Simulation summary

LAK ΔSCF on r²SCAN geometries gives a Ga atom (neighbours O at 1.84, 1.88 and 1.94 Å; H at 1.60 Å; nearest metal Ga at 2.86 Å; 1.6 Å from the defect) at an O vacancy holding two H (charge 0; as two H on metals; the missing O was bonded to 2 Ga and 1 Zn; nearest metals Ga at 2.0 Å, Zn at 2.0 Å, Ga at 2.3 Å, Ga at 3.2 Å and Ga at 3.2 Å) in amorphous Ga-Zn oxide (Ga:Zn = 2:1) (remark: not checked against measurements; a learned potential made the glass) a core-level Ga 2p binding-energy shift (relative to its element's mean in the defect-free film) of 0.29 eV. HSE06 ΔSCF on r²SCAN geometries predicts that a Ga atom (with a share of the trapped electrons; neighbours O at 1.80, 1.83, 1.85 and 1.88 Å; nearest metal Ga at 2.90 Å; 2.29 Å from the defect) at an O vacancy (charge 0; the missing O was bonded to 4 Ga; nearest metals Ga at 2.0 Å, Ga at 2.1 Å, Ga at 2.3 Å, Ga at 2.3 Å and Ga at 3.1 Å) in amorphous Ga2O3 (remark: not checked against measurements; a learned potential made the glass) has a core-level Ga 2p binding-energy shift (relative to its element's mean in the defect-free film) of 0.20 eV. LAK ΔSCF on r²SCAN geometries predicts that a Ga atom (neighbours O at 1.82, 1.86 and 1.95 Å; H at 1.59 Å; nearest metal Zn at 2.95 Å; 1.59 Å from the defect) at an O vacancy holding one H (charge -1; as H on metal; the missing O was bonded to 2 Ga and 1 Zn; nearest metals Ga at 1.9 Å, Zn at 2.1 Å, Ga at 2.6 Å, Zn at 3.0 Å and Zn at 3.1 Å) in amorphous ternary oxide containing gallium and zinc in a mole ratio of 1 to 1 (remark: not checked against measurements; a learned potential made the glass; metals trap two of the electrons; without the cell's charged background, about 0.2 eV higher per unit of positive charge) has a core-level Ga 2p binding-energy shift (relative to its element's mean in the defect-free film) of -0.14 eV. LAK ΔSCF on r²SCAN geometries predicts that a Ga atom (neighbours O at 1.83, 1.83, 1.85 and 1.89 Å; nearest metal Zn at 3.02 Å) in amorphous ternary oxide containing gallium and zinc in a mole ratio of 1 to 2 (defect-free quenched configuration #5) (remark: not checked against measurements; a learned potential made the glass) has a core-level Ga 2p binding-energy shift (relative to its element's mean in the defect-free film) of -0.33 eV.